Computed values

DFT (r2SCAN) run on diamond (Fd-3m) with Te on 3.12% of the C sites (5.5×10²¹ cm⁻³), periodic array of neutral dopants, at the undoped r2SCAN lattice, second-lowest competing form, site symmetry -43m (remark: not checked against measurements) finished: energy relative to the preferred configuration with 3m site symmetry = 0.18 eV, interatomic distance from Te averaged over its first nearest neighbors (1NN) = 1.920 Å, deviation of the tellurium position from the ideal site = 0.00 Å, total spin moment per impurity = 0.90 μ_B
DFT (r2SCAN) run on 4H polytype of SiC (P6₃mc) in which indium occupies 0.781% of the carbon sites (3.8×10²⁰ dopants per cm³), periodic array of neutral dopants, site beside 4 Si (hexagonal), at the undoped r2SCAN lattice, a competing form, moved to the site beside 4 Si (quasi-cubic), site symmetry 3m (remark: not checked against measurements) finished: energy relative to the preferred configuration with 3m site symmetry = 0.08 eV, interatomic distance from In averaged over its first nearest neighbors (1NN) = 2.282 Å, shortest distance from In to an atom in its first coordination shell = 2.255 Å, largest distance from In to a nearest neighbor = 2.291 Å, deviation of the indium position from the ideal site = 0.06 Å, total spin moment per impurity = 0.99 μ_B
DFT (r2SCAN) run on Hf-doped ZnO (P63mc, 6.25% of Zn sites substituted, 2.6×10²¹ cm⁻³), periodic array of neutral dopants, at the undoped r2SCAN lattice, a competing form, site symmetry 3m (remark: not checked against measurements) finished: energy relative to the preferred configuration with 3m site symmetry = 0.02 eV, interatomic distance from Hf averaged over its first nearest neighbors (1NN) = 1.961 Å, shortest distance from Hf to an atom in its first coordination shell = 1.955 Å, largest distance from Hf to a nearest neighbor = 1.963 Å, deviation of the hafnium position from the ideal site = 0.13 Å